r2SCAN+rVV10 predicts that NbV5C3 (C2/m) has a net moment of 0.00 μB per atom.
r2SCAN+rVV10 predicts that CdZnPb$_2$Sb$_4$ (No. 82) has a net moment of 0.00 μB per atom.
r2SCAN meta-GGA predicts that ErTaO$_4$ (No. 13) (remark: 4f moments left out) has a net moment of 0.00 μB per atom.
r2SCAN+U predicts that Y$_{24}$Cu$_7$NiO$_{48}$ (No. 2) (remark: the magnetic order is undecided) has a net moment of 0.01 μB per atom.
r2SCAN+rVV10 predicts that rock-salt PbPo has a net moment of 0.00 μB per atom.
r2SCAN+rVV10 predicts that ScOBr (No. 59) has a net moment of 0.00 μB per atom.
r2SCAN+rVV10 gives SrPdBi$_2$ (No. 129) a net moment of 0.00 μB per atom.
r2SCAN meta-GGA gives TlAsSe2 (P2_1/c, No. 14) a net moment of 0.00 μB per atom.
r2SCAN meta-GGA predicts that Sr$_2$Pt$_5$Cu$_5$ (No. 65) has a net moment of 0.00 μB per atom.
r2SCAN meta-GGA gives Li$_4$Cu$_3$Ni$_3$Te$_2$O$_{16}$ (No. 5) a net moment of 0.00 μB per atom.
r2SCAN+rVV10 gives LaO(O$_2$) (No. 63) a net moment of 0.00 μB per atom.
r2SCAN+rVV10 predicts that Mn2VGe (Fm-3m) has a net moment of 1.23 μB per atom.
r2SCAN meta-GGA predicts that ScAl2B6 (Pbam) has a net moment of 0.00 μB per atom.
r2SCAN+rVV10 predicts that ordered ZnTe$_{0.75}$Se$_{0.25}$ (No. 25) has a net moment of 0.00 μB per atom.
r2SCAN meta-GGA gives Sc$_3$Co$_7$B$_2$ (No. 166) a net moment of 0.00 μB per atom.
r2SCAN meta-GGA predicts that Sc2RuHg (P4/mmm) has a net moment of 0.00 μB per atom.
r2SCAN meta-GGA gives Sm$_3$WO$_7$ (No. 20) (remark: 4f moments left out; the magnetic order is undecided) a net moment of 0.09 μB per atom.
r2SCAN meta-GGA predicts that ordered Zr$_{0.75}$Ti$_{0.25}$Fe$_2$ (No. 160) has a net moment of 1.17 μB per atom.
r2SCAN meta-GGA predicts that Lu2CdS4 (Fd-3m) has a net moment of 0.00 μB per atom.
r2SCAN+rVV10 gives Zr3PtC (Pnma) a net moment of 0.00 μB per atom.
r2SCAN meta-GGA gives red bronze KMo3O9 (C2/m) a net moment of 0.00 μB per atom.
r2SCAN meta-GGA gives ZnHfN$_2$ (No. 33) a net moment of 0.00 μB per atom.
r2SCAN meta-GGA predicts that Sc$_6$Mg$_2$O (No. 164) (remark: the magnetic order is undecided) has a net moment of 0.29 μB per atom.
r2SCAN meta-GGA gives TaVI$_6$ (No. 146) (remark: the magnetic order is undecided) a net moment of 0.50 μB per atom.